Calculated properties

Q: What does r2SCAN give for KZrVO5 in C2/c?
A: The K 3p PDOS per atom integrated over occupied states is 6.0, the K 3p-band center vs. VBM (occupied states) is -11.14 eV, the Zr 4d PDOS per atom integrated over occupied states is 1.7, the Zr 4d-band center vs. VBM (occupied states) is -2.97 eV, the V 3d PDOS per atom integrated over occupied states is 2.9 and the V 3d-band center vs. VBM (occupied states) is -3.67 eV.